Computed values

Sb_Si substitutional impurity at the ZrSi₂(010)∥Si(001) interface, 2D concentration of 1.69×10¹⁴ atoms per cm² / r²SCAN (remark: an idealized interface; this method failed its lab check) / electron barrier height: 0.20 eV / Schottky barrier height for holes: 0.58 eV
Pt (110) contact to AgInTe₂ (110) / r2SCAN+rVV10 with HSE06 band edges (remark: this method failed a lab check: a barrier's change between two metals on one substrate) / n-type Schottky barrier: 0.24 eV / p-type Schottky barrier: 0.55 eV
CoSn₂ (110) contact to AlGaN₂ (010) [wurtzite (10-10)] / r2SCAN+rVV10 with HSE06 band edges (remark: this method failed a lab check: a barrier's change between two metals on one substrate) / n-type Schottky barrier: 2.06 eV / p-type Schottky barrier: 2.33 eV
MoP on 4H-SiC(0001) / r2SCAN with HSE06 band edges (remark: this method failed its lab check) / n-type Schottky barrier: 0.19 eV / p-type Schottky barrier: 2.95 eV
film of amorphous TiO₁.₂₂N₀.₅₂ on 4H-SiC / r2SCAN with hybrid band edges (remark: a learned potential made the glass; this method failed a lab check: barrier for electrons) / conduction band discontinuity (TiO1.22N0.52 relative to 4H-SiC): -0.829 eV
film of amorphous Sc₀.₆Si₀.₄O₁.₀₃N₀.₄₄ on Si / r2SCAN with hybrid band edges (remark: a learned potential made the glass; this method failed its lab check) / conduction band discontinuity (Sc₀.₆Si₀.₄O₁.₀₃N₀.₄₄ relative to Si): 1.802 eV / valence band discontinuity (hole barrier): 2.37 eV
film of amorphous Y₀.₅Zr₀.₅O₁.₅N₀.₁₇ on GaN / r2SCAN with hybrid band edges (remark: a learned potential made the glass; this method failed a lab check: barrier for electrons) / conduction band discontinuity (Y₀.₅Zr₀.₅O₁.₅N₀.₁₇ relative to GaN): 1.113 eV
interstitial H at the CoSi₂(001)/Si(001) interface with half a monolayer of Co, 2D concentration of 1.69×10¹⁴ atoms per cm² / r²SCAN (remark: an idealized interface; this method failed its lab check) / electron barrier height: 0.55 eV / Schottky barrier height for holes: 0.23 eV
film of amorphous NbTaO₅ on GaN / r2SCAN with hybrid band edges (remark: a learned potential made the glass; this method failed a lab check: barrier for electrons) / conduction band discontinuity (NbTaO₅ relative to GaN): 0.725 eV
TaB₂ (10-11) contact to Ag₃AsSe₃ (11-20) / r2SCAN+rVV10 with HSE06 band edges (remark: this method failed a lab check: a barrier's change between two metals on one substrate) / n-type Schottky barrier: 1.08 eV / p-type Schottky barrier: 0.27 eV
Y₅Si₃ on Si (100), with Sn segregation / r2SCAN with HSE06 band edges (remark: this method failed its lab check) / n-type Schottky barrier: 0.18 eV / p-type Schottky barrier: 0.94 eV
TaMoN on GaP (110) / r2SCAN with HSE06 band edges (remark: this method failed its lab check) / n-type Schottky barrier: 1.23 eV / p-type Schottky barrier: 1.00 eV